Within ωB97M-V/SMD//B3LYP-D4, the first transition state for Al–N bond cleavage in Al(OH)F(H2O)-NHAl(OH)2(H2O) (AlN cluster model) by HF in water (3 further explicit waters, etchant at 1 mol/L, a path on which the metal first binds the new group; at this point: Al-F forms) is found to have a Wiberg bond index of the Al–N bond to the leaving group of 0.48, an IAO-derived charge of the aluminum center of 1.53 e, a charge of the departing N atom in the intrinsic atomic orbital basis of -1.04 e and a Wiberg bond order of the Al–F bond being formed of 0.14.
Within ωB97M-V/SMD//B3LYP-D4, the transition state for hydrolysis of the Al-N bond of the Al(OH)F(H2O)-NHAl(OH)2(H2O) cluster model of AlN in water (3 further explicit waters, in pure water, hydrolysis; at this point: Al-N breaks) is found to have a Wiberg bond index of the Al–N bond to the leaving group of 0.12, an IAO-derived charge of the aluminum center of 1.53 e and a charge of the departing N atom in the intrinsic atomic orbital basis of -1.07 e.